## gallium arsenide (GaAs), osmium substitutional on gallium, charge 0, spin 1/2, about C3v symmetry, nucleus: As with 1 Os at 2.38 Å and 3 Ga at 2.46 to 2.49 Å, 2.38 Å from the atom with the most spin, mean of 3 alike
DD-PBE0 on HSE06 geometries results
remark: sensitive to the k-mesh; rough, as it's sensitive to the k-mesh; the isotropic part lacks core polarization
isotropic hyperfine coupling to arsenic-75: -9.42 MHz
axial component T of the As-75 hyperfine tensor (A∥ = a_iso + 2T): -3.06 MHz